First-principles data

According to r²SCAN+rVV10, MoF6 adsorbed on F-terminated amorphous HfO2 (6.7 F nm⁻²) (surface cell area 1.19 nm²) (remark: not checked against measurements; includes a rearrangement of the surface; one patch of a glass that a learned potential made; the slab has a lower form) has an energy change on adsorption of the intact molecule (negative if bound) of -1.72 eV.

At the rev-vdW-DF2//r²SCAN+rVV10 level, tricarbonyl(1,3-cyclohexadiene)ruthenium adsorbed on a full inhibitor layer of butylphosphonic acid (bound by BuPO3H2 + OH* → PC4H10O3* + H2O; 3.4 per nm²), less one molecule per cell, on amorphous SiO2 with 4.1 OH per nm² (1.45 nm² cell) (remark: not checked against measurements; one patch of a glass that a learned potential made; the slab has a lower form) shows an energy change on adsorption of the intact molecule (negative if bound) of -0.72 eV.

At the optB88-vdW//r²SCAN+rVV10 level, HfCl4 adsorbed on a full inhibitor layer of ethanol (bound by EtOH → C2H5O* + ½ H2; 5.7 per nm²), less one molecule per cell, on pristine Ru(0001) (surface cell area 1.57 nm²) (remark: not checked against measurements; the inhibitors move aside, over an unknown barrier) shows an energy change on adsorption of the intact molecule (negative if bound) of -2.28 eV.

At the optB88-vdW//r²SCAN+rVV10 level, tetrakis(dimethylamido)hafnium adsorbed on a full inhibitor layer of butylphosphonic acid (bound by BuPO3H2 + OH* → PC4H10O3* + H2O; 5.4 per nm²) on OH-terminated amorphous Al2O3 (7.2 OH nm⁻²) (surface cell area 1.11 nm²) (remark: not checked against measurements; one patch of a glass that a learned potential made; the reference layer relaxed to a lower form; the slab has a lower form) shows an energy change on adsorption of the intact molecule (negative if bound) of -0.94 eV.

At the RPBE//r²SCAN+rVV10 level, bis(tert-butylimido)bis(dimethylamido)molybdenum adsorbed on pristine W(110) (surface cell area 1.48 nm²) (remark: not checked against measurements) shows an energy change on adsorption of the intact molecule (negative if bound) of -0.54 eV.

At the r²SCAN+rVV10 level, tetrakis(dimethylamido)hafnium adsorbed on a full inhibitor layer of bis(dimethylamino)dimethylsilane (bound by SiMe2(NMe2)2 → SiC6H17N2* + ½ H2; 2.0 per nm²) on pristine Mo(110) (surface cell area 1.54 nm²) (remark: not checked against measurements) shows an energy change on adsorption of the intact molecule (negative if bound) of -0.68 eV.

At the r²SCAN+rVV10 level, MoOF4 adsorbed on a full inhibitor layer of butanethiol (bound by BuSH → C4H9S* + ½ H2; 5.6 per nm²) on clean (100) surface of TiN (surface cell area 1.78 nm²) (remark: not checked against measurements; its electronic state is in doubt; the adsorbed precursor is ionized, so this holds only at about one per cell; the reference layer relaxed to a lower form) shows an energy change on adsorption of the intact molecule (negative if bound) of -0.72 eV.

According to rev-vdW-DF2//r²SCAN+rVV10, MoCl5 adsorbed on a full inhibitor layer of acetylacetone (enol) (bound by Hacac → C5H7O2* + ½ H2; 2.7 per nm²), less one molecule per cell, on pristine Cu(111) (surface cell area 1.48 nm²) (remark: not checked against measurements) has an energy change on adsorption of the intact molecule (negative if bound) of -3.03 eV.

At the HSE06-D3(BJ)//r²SCAN+rVV10 level, HfCl4 adsorbed on a full inhibitor layer of HCOOH (bound by HCOOH + NH2* → CHO2* + NH3; 4.3 per nm²) on a-Si3N4 with an areal density of 4.3 per nm² for NH2 and 4.3 per nm² for NH (surface cell area 1.16 nm²) (remark: not checked against measurements; one patch of a glass that a learned potential made; the slab has a lower form) shows an energy change on adsorption of the intact molecule (negative if bound) of -1.67 eV.